Simulation summary

dielectric-dependent r2SCAN hybrid on r2SCAN geometries gives N_i at the 90° C-core Shockley partial in the basal plane of SiC [P6₃mc] (4H polytype, Burgers vector 1/3⟨1-100⟩, line along ⟨11-20⟩, glide plane (0001), core structure: glide set, with the single-period reconstruction, one defect per 12.3 Å of line) (remark: the same calculation in r2SCAN missed its lab check in Si; the core shifts or is rebuilt, so it depends on the defects' spacing) a dislocation binding energy with the Fermi level at the middle of the band gap, positive if attractive, defect charge 0 in the bulk and +1 at the dislocation core of 6.13 eV.
r²SCAN predicts that interstitial Cu atom at the As-type core of a perfect 60-degree dislocation in GaAs [F4̄3m] (Burgers vector 1/2⟨110⟩, line along ⟨110⟩, glide plane (111), core structure: glide set, with a 5/7 ring and a single period, one defect per 16.0 Å of line) (remark: this method missed its lab check in Si; includes the potential of a charged line, which depends on the cell) has a dislocation binding energy of the defect with charge +1, positive if attractive of 1.33 eV.
r²SCAN gives Co on Si's site at the Lomer edge dislocation in Si [Fd-3m] (Burgers vector 1/2⟨110⟩, line along ⟨110⟩, glide plane (001), core structure: 5/7 ring, one defect per 15.4 Å of line) (remark: this method missed its lab check; may be much too strong, as the cell's other dislocations add to the shear; the crystal between the cell's cores is strongly sheared) a dislocation binding energy of the defect with charge -1, positive if attractive of 0.98 eV.
r²SCAN gives substitutional P on the S site at the S-core 30° Shockley partial in ZnS [F4̄3m] (Burgers vector 1/6⟨112⟩, line along ⟨110⟩, glide plane (111), core structure: glide set, unreconstructed, one defect per 15.2 Å of line) (remark: this method missed its lab check in Si) a dislocation binding energy of the defect with charge 0, positive if attractive of 0.63 eV.
r²SCAN gives tellurium on the germanium site at the undissociated screw dislocation in Ge [Fd3̄m] (Burgers vector 1/2⟨110⟩, line along ⟨110⟩, core structure: glide set, reconstructed with a double period, one defect per 16.1 Å of line) (remark: this method missed its lab check in Si; the clean core has a lower form, which was corrected for; the clean dislocation would itself be charged) an E_bind to the dislocation, positive when bound, EF at 48% of Eg from the valence band maximum, q_core = 0 and q_bulk = +2 of 1.09 eV.
HSE06 on r2SCAN geometries predicts that Ni substituting for Ga at an undissociated basal screw dislocation in GaN [P6₃mc] (Burgers vector 1/3⟨11-20⟩, line along ⟨11-20⟩, core structure: shuffle set, in the middle of a six-membered ring, one defect per 12.7 Å of line) (remark: the same calculation in r2SCAN missed its lab check in Si) has a dislocation binding energy with the Fermi level at the middle of the band gap, positive if attractive, defect charge 0 in the bulk and -1 at the dislocation core of 0.84 eV, a dislocation binding energy of the defect with charge 0, positive if attractive of 0.31 eV and a dislocation binding energy of the defect with charge -1, positive if attractive of 0.91 eV.
r²SCAN gives substitutional O on the Sb site at the Sb-core 90° Shockley partial in GaSb [F4̄3m] (Burgers vector 1/6⟨112⟩, line along ⟨110⟩, glide plane (111), core structure: glide set, with the double-period reconstruction, one defect per 17.3 Å of line) (remark: this method missed its lab check in Si; includes the potential of a charged line, which depends on the cell) an Eb to the dislocation (Eb > 0 attractive), EF − E_VBM = 0.07 eV of 1.67 eV and an Eb to the dislocation (Eb > 0 attractive), EF − E_VBM = 0.35 eV of 1.91 eV.
dielectric-dependent r2SCAN hybrid on r2SCAN geometries gives Si substituting for In at the In-core 60° perfect dislocation in InP [F4̄3m] (Burgers vector 1/2⟨110⟩, line along ⟨110⟩, glide plane (111), core structure: glide set, with a 5/7 ring and a single period, one defect per 16.7 Å of line) (remark: the same calculation in r2SCAN missed its lab check in Si; includes the potential of a charged line, which depends on the cell) a dislocation binding energy of the defect with charge +1, positive if attractive of 0.64 eV.
r²SCAN predicts that substitutional As on the Ga site at the Ga-core 30° Shockley partial in GaP [F4̄3m] (Burgers vector 1/6⟨112⟩, line along ⟨110⟩, glide plane (111), core structure: glide set, with its core atoms paired along the line, one defect per 15.4 Å of line) (remark: this method missed its lab check in Si) has a dislocation binding energy of the defect with charge 0, positive if attractive of 1.14 eV.
GGA-PBEsol predicts that substitutional V (W site) at the 1/2⟨111⟩ dislocation of screw character in W [Im3̄m] (b = 1/2⟨111⟩, ξ ∥ ⟨111⟩, defect repeated periodically every 8.2 Å along the line) (remark: the same calculation in r2SCAN missed its lab check) has a dislocation binding energy Eb (Eb > 0 means attraction) of 0.04 eV.
dielectric-dependent r2SCAN hybrid on r2SCAN geometries predicts that interstitial Cu at the core of the 30° Shockley partial dislocation with Se core atoms in ZnSe [F4̄3m] (b = 1/6⟨112⟩, ξ ∥ ⟨110⟩, slip plane (111), lowest-energy core configuration found, one defect every 16.0 Å along the line) (remark: the same calculation in r2SCAN missed its lab check in Si; includes the potential of a charged line, which depends on the cell) has a dislocation binding energy of the defect with charge +1, positive if attractive of 1.59 eV.
r²SCAN gives S_Sb substitutional defect at a 30° Shockley partial with Al core in AlSb [F4̄3m] (Burgers vector 1/6⟨112⟩, line along ⟨110⟩, glide plane (111), core structure: glide set, with its core atoms paired along the line, one defect per 17.5 Å of line) (remark: this method missed its lab check in Si; includes the potential of a charged line, which depends on the cell) an Eb to the dislocation (Eb > 0 attractive), EF − E_VBM = 0.14 eV of 0.60 eV and an Eb to the dislocation (Eb > 0 attractive), EF − E_VBM = 1 eV of 0.60 eV.
HSE06 on r2SCAN geometries gives O on N's site at the threading screw (c-type) dislocation in AlN [P63mc] (Burgers vector [0001], line along [0001], lowest core structure found, one defect per 10.0 Å of line) (remark: the same calculation in r2SCAN missed its lab check in Si) a dislocation binding energy of the defect with charge +1, positive if attractive of 1.61 eV and a dislocation binding energy of the defect with charge -1, positive if attractive of 5.18 eV.
RPBE on PBEsol geometries gives iridium replacing tantalum at the pure edge (1/2)⟨111⟩ dislocation in Ta [Im3̄m] (1/2⟨111⟩(110) slip system, dislocation line along ⟨112⟩, one defect every 8.0 Å along the dislocation) (remark: the same calculation in r2SCAN missed its lab check) a dislocation binding energy Eb (Eb > 0 means attraction) of 0.23 eV.
dielectric-dependent r2SCAN hybrid on r2SCAN geometries gives S_As substitutional defect at a 30° Shockley partial with Al core in AlAs [F4̄3m] (Burgers vector 1/6⟨112⟩, line along ⟨110⟩, glide plane (111), core structure: glide set, with its core atoms paired along the line, one defect per 16.1 Å of line) (remark: the same calculation in r2SCAN missed its lab check in Si; includes the potential of a charged line, which depends on the cell) a dislocation binding energy of the defect with charge +1, positive if attractive of 0.55 eV.
GGA-PBEsol predicts that Zr on Ag's site at the 1/2⟨110⟩ edge dislocation in Ag [Fm-3m] (Burgers vector 1/2⟨110⟩, line along ⟨112⟩, glide plane (111), one defect per 9.9 Å of line) (remark: the same calculation in r2SCAN missed its lab check) has a dislocation binding energy Eb (Eb > 0 means attraction) of 0.12 eV.